rev-vdW-DF2 gives an ordered monolayer of the amine C12H27N (R-NH2 → RNH2*, R = dodecyl) on pristine (010) surface of β-Ga2O3 (Γ = 2.91 molecules nm⁻², 2/cell) (remark: this kind of calculation missed its lab check; such tilts were far too large; includes a rearrangement of the surface) a mean tilt angle θ of the tails relative to the surface normal of 58.5 degrees.